With LDA, we obtain for L21 SnMnNi<sub>2</sub> (+1.6% biaxial strain in the (111) plane) an electronic DOS in a window of about ±0.2 eV centered on the Fermi energy of 0.700 states/eV per atom, a Fermi-surface average of v<sub>F</sub> of 4.040 10⁵ m/s, a spin polarisation in the vicinity of the Fermi level of -30.58 %, a maximum atom-resolved spin moment of 3.249 μB, a total energy per atom referenced to zero strain of 6.670 meV atom⁻¹ and a mean in-plane stress σ<sub>∥</sub> (positive = tensile) of 5.233 GPa.
Calculations on PdBr<sub>2</sub> [R-3m] with r²SCAN yield an electronic DOS in a window of about ±0.2 eV centered on the Fermi energy of 1.660 states/eV per atom and a Fermi-surface average of v<sub>F</sub> of 2.299 10⁵ m/s.
Calculations on NiCoB<sub>2</sub> [Pmn2<sub>1</sub>] with GGA-PBE yield an electronic DOS in a window of about ±0.2 eV centered on the Fermi energy of 0.466 states/eV per atom.
With GGA-PBEsol, we obtain for Nb<sub>2</sub>SrBaO<sub>6</sub> [Fm-3m] an electronic DOS in a window of about ±0.2 eV centered on the Fermi energy of 0.248 states/eV per atom, a Voigt–Reuss–Hill shear modulus of 91.50 GPa, a Young's modulus (Voigt–Reuss–Hill average) of 236.2 GPa, a second-order elastic constant C<sub>11</sub> of 363.5 GPa, a second-order elastic constant C<sub>12</sub> of 100.7 GPa and a second-order elastic constant C<sub>44</sub> of 71.55 GPa.
Calculations on TaTiGe<sub>2</sub> [R-3m] with GGA-PBEsol yield an electronic DOS in a window of about ±0.2 eV centered on the Fermi energy of 0.593 states/eV per atom and a Fermi-surface average of v<sub>F</sub> of 4.087 10⁵ m/s.
With GGA-PBEsol, we obtain for rutile VO2 [P42/mnm] (+1% uniaxial strain along [100]) an electronic DOS in a window of about ±0.2 eV centered on the Fermi energy of 0.506 states/eV per atom, a spin polarisation in the vicinity of the Fermi level of 82.40 %, a maximum atom-resolved spin moment of 0.800 μB, a total energy per atom referenced to zero strain of 0.436 meV atom⁻¹ and a uniaxial stress (+ tensile, − compressive) of 1.488 GPa.
Calculations on SnPbCS [R3m] with rev-vdW-DF2 (remark: doubtful) yield an electronic DOS in a window of about ±0.2 eV centered on the Fermi energy of 0.130 states/eV per atom.
With GGA-PBE, we obtain for Tl5Sb4Bi [I-4m2] an electronic DOS in a window of about ±0.2 eV centered on the Fermi energy of 0.203 states/eV per atom.
With GGA-PBE, we obtain for FePt [Pm-3m] (remark: not the ground state) an electronic DOS in a window of about ±0.2 eV centered on the Fermi energy of 1.340 states/eV per atom, a Fermi-surface average of v<sub>F</sub> of 3.081 10⁵ m/s, a spin polarisation in the vicinity of the Fermi level of -81.30 %, a second-order elastic constant C<sub>11</sub> of 114.2 GPa, a second-order elastic constant C<sub>12</sub> of 229.1 GPa and a second-order elastic constant C<sub>44</sub> of 78.93 GPa.
Calculations on FeCo [P-6m2] (+2.25% shear strain between [0001] and [11-20]) with GGA-PBEsol (remark: not the ground state) yield an electronic DOS in a window of about ±0.2 eV centered on the Fermi energy of 1.542 states/eV per atom, a spin polarisation in the vicinity of the Fermi level of -61.36 % and a maximum atom-resolved spin moment of 2.427 μB. Measurements on unstrained FeCo (Pm-3m) find an ordered moment of 2.9 μB (for Fe, ordered alloy, neutron diffraction and magnetometer).
With LDA, we obtain for Mo<sub>3</sub>LiS<sub>6</sub> [P-3m1] an electronic DOS in a window of about ±0.2 eV centered on the Fermi energy of 0.556 states/eV per atom.
With GGA-PBEsol, we obtain for PdRuMn<sub>6</sub>N<sub>2</sub> [P4/mmm] (remark: doubtful) an electronic DOS in a window of about ±0.2 eV centered on the Fermi energy of 0.759 states/eV per atom, a spin polarisation in the vicinity of the Fermi level of 13.99 % and a maximum atom-resolved spin moment of 2.877 μB.
Calculations on MoW [R-3m] with LDA yield an electronic DOS in a window of about ±0.2 eV centered on the Fermi energy of 0.784 states/eV per atom, a Fermi-surface average of v<sub>F</sub> of 6.907 10⁵ m/s and an E − E(Cmmm) of 405.5 meV atom⁻¹.
With GGA-PBEsol, we obtain for Cr2NF [R-3m] (remark: doubtful) an electronic DOS in a window of about ±0.2 eV centered on the Fermi energy of 0.873 states/eV per atom and a Fermi-surface average of v<sub>F</sub> of 2.243 10⁵ m/s.
Calculations on hcp Cd with RPBE yield an electronic DOS in a window of about ±0.2 eV centered on the Fermi energy of 0.325 states/eV per atom, a Fermi-surface average of v<sub>F</sub> of 11.64 10⁵ m/s, a polarization-averaged intraband plasma energy of 8.094 eV, a basal-plane Drude plasma energy ħω_p of 8.108 eV, a ħω_p,c of 8.065 eV and a direction-averaged ρλ of 10.23 10⁻¹⁶ Ω m².
With GGA-PBEsol, we obtain for TiSi [Cmmm] (+1.6% biaxial strain in the (010) plane, other dimensions held) an electronic DOS in a window of about ±0.2 eV centered on the Fermi energy of 0.545 states/eV per atom, a total energy per atom referenced to zero strain of 7.868 meV atom⁻¹ and a mean in-plane stress σ<sub>∥</sub> (positive = tensile) of 5.395 GPa.